When Ga5SbP6 (P3m1, no. 156) is calculated with GFN1-xTB (tight binding), the volume is 23.2 Å³/atom.
When ordered Hf0.5Zr0.5SiO4 (I-4m2, no. 119) is calculated with PBEsol (remark: doubtful), the electron effective mass m* is 1.98 m₀.
When wurtzite AlSb (P63mc) is calculated with HSE06@PBE, the calculated lowest direct band-gap energy E_dir is 1.589 eV. Measurements on AlSb (phase not stated) find a smallest direct gap of 2.3 eV (298 K, at zone centre).
When calcite-type AlBO3 (R-3c, no. 167) is calculated with PBEsol, the static k value is 8.5.
When RuNiSi2 (Pmn21, no. 31) is calculated with r2SCAN+rVV10, the formation energy per atom is -0.60 eV/atom.
When GeSiCSn (P3m1, no. 156) is calculated with r2SCAN (remark: doubtful: it includes the strain energy of another functional's geometry), the formation energy per atom is 0.54 eV/atom.
When Sn3CdO4 (P4mm, no. 99) is calculated with PBE0@PBE, the calculated lowest direct band-gap energy E_dir is 2.541 eV.
When ordered NbS0.5SeTe0.5 (P3m1, no. 156) is calculated with vdW-DF-C09, the formation energy per atom is -0.86 eV/atom.
When InNiF4 (Pbcn, no. 60) is calculated with PBE+U, the formation energy per atom is -2.35 eV/atom.
When ordered In0.25Ga0.5Al0.25P (Pm, no. 6) (+2% [001] uniaxial strain) is calculated with rSCAN, the volume is 21.9 Å³/atom.
We ran PBEsol on ThInTe (P4/nmm) and found that its volume is 28.4 Å³/atom.
When BaGe2O5 (P-1) is calculated with PBEsol (remark: doubtful), the hole conductivity effective mass (directional harmonic mean) is 2.494 m₀.
When ordered Ba0.5Ca0.5ZrO3 (Amm2, no. 38) is calculated with PBEsol (remark: without LO-TO splitting), the highest-frequency Γ mode without LO–TO splitting is 765 cm-1.
We ran PBE on GeC (Cm, no. 8) (+2.4% [010] uniaxial strain) and found that its DOS within ~0.2 eV of E_F is 0.166 states/eV per atom, its strain energy is 6.489 meV per atom and its uniaxial stress (tension positive) is 6.530 GPa.
We ran PBE on Nb5P6 (P63/mcm) and found that its formation energy per atom is -0.70 eV/atom.
When Cd3S2Se (P3m1) (at 3 GPa) is calculated with vdW-DF, the second-order elastic constant C33 is 90.29 GPa, the second-order elastic constant C44 is 8.29 GPa, the Poisson's ratio from the Hill-averaged bulk and shear moduli is 0.418, the longitudinal wave speed c_L in a polycrystal is 3.950 km/s, the v_t (polycrystal) is 1.480 km/s and the Debye temperature from elastic constants is 167.1 K.